Calculated properties

unsupported 6-cation-layer Hf$_{0.5}$Zr$_{0.5}$O$_{2}$ (010) slab cleaved from the monoclinic P21/c phase, layered Hf/Zr ordering, 1 adsorbed H$_{2}$O per face, 27 Å² surface cell by one-shot HSE06 on r2SCAN+rVV10 orbitals and geometries (remark: not checked against measurements; sensitive to the arrangement of H; the k-mesh can miss a band edge) → surface ionization potential on the side where the vacuum level lies higher 7.87 eV, ionization energy (IE) on the side with the lower vacuum energy 7.64 eV, electron affinity E$_{ea}$ of the termination with the higher vacuum energy 2.22 eV, electron affinity (EA) on the lower-vacuum-level side 1.99 eV, calculated band-gap energy (counting any surface states) 5.65 eV
unsupported 12-cation-layer ZrO$_{2}$ (001) slab cleaved from the monoclinic P21/c phase, zero adsorbate coverage by r2SCAN+rVV10 (remark: the same calculation in HSE06 missed its lab check; the k-mesh can miss a band edge) → ionization energy from the bulk VBM averaged over both surfaces 7.57 eV
freestanding (100)-oriented HfO$_{2}$ thin film 4 cation layers thick, cut from the ferroelectric orthorhombic Pca2_1 phase, top and bottom surfaces each losing 2 O per 25 Å² cell and gaining 2 F per O lost, polar direction c by one-shot HSE06 on r2SCAN+rVV10 orbitals and geometries (remark: not checked against measurements; the k-mesh can miss a band edge) → average ionization potential of the two surfaces 10.44 eV, electron affinity E$_{vac}$ − E$_{C}$ (avg. of both sides) 3.97 eV, calculated band-gap energy (counting any surface states) 6.47 eV
I41/amd TiO$_{2}$ (anatase) as a freestanding (100) slab 8 cation layers thick, relaxed in-plane lattice parameters, as-cut surface areas, clean surfaces by one-shot HSE06 on r2SCAN+rVV10 orbitals and geometries (remark: not checked against measurements; the k-mesh can miss a band edge) → average ionization potential of the two surfaces 8.08 eV
unsupported 6-cation-layer HfO$_{2}$ ($\bar{1}$11) slab cleaved from the monoclinic P21/c phase, bare, doped with 1 Ta for Hf and 1 N for O per 44 Å² cell, dopants in the middle layers by r2SCAN+rVV10 (remark: not checked against measurements; the k-mesh can miss a band edge) → surface ionization potential on the side where the vacuum level lies higher 6.85 eV, ionization energy (IE) on the side with the lower vacuum energy 6.69 eV, electron affinity E$_{ea}$ of the termination with the higher vacuum energy 3.05 eV, electron affinity (EA) on the lower-vacuum-level side 2.89 eV, calculated band-gap energy (counting any surface states) 3.80 eV